DFT-PBEsol predicts that InGaN2 (space group P3m1) (-0.5% uniaxial strain along [0001]) has a length of lattice vector a of 3.356 angstrom, a c of 10.93 angstrom, a density of 6.622 g cm⁻³, a mean nearest-neighbour (NN) spacing of 2.007 angstrom, a shortest bond length from N to its first coordination sphere of 1.924 angstrom and a largest N–ligand distance in the first coordination shell of 2.164 angstrom.

DFT-PBEsol predicts that NiCu$_2$Al (space group No. 216) (pressurized to 3 GPa) has a length of lattice vector a of 5.672 angstrom, a density of 7.744 g cm⁻³, a mean nearest-neighbour (NN) spacing of 2.456 angstrom, a shortest bond length from Al to its first coordination sphere of 2.456 angstrom, a largest Al–ligand distance in the first coordination shell of 2.456 angstrom and a change in cell volume of -1.710 %.